DFT results

When substitutional Hg on the Si site (HgSi) in 4H-SiC (ground-state structure at each charge state q) is calculated with HSE06 (remark: not checked against measurements), the transition level above the valence band top at a hydrostatic volume change of -1.5% (-1/-2) is 1.646 eV, the transition level above the valence band top at a hydrostatic volume change of +1.5% (-1/-2) is 1.613 eV, the transition level above the valence band top at -2% biaxial strain in the (001) plane (-1/-2) is 1.656 eV, the transition level above the valence band top at +2% biaxial strain in the (001) plane (-1/-2) is 1.454 eV, the transition level above the valence band top at -1% strain under uniaxial stress along [100] in the most favourable orientation (-1/-2) is 1.613 eV and the transition level above the valence band top at +1% strain under uniaxial stress along [100] in the most favourable orientation (-1/-2) is 1.614 eV.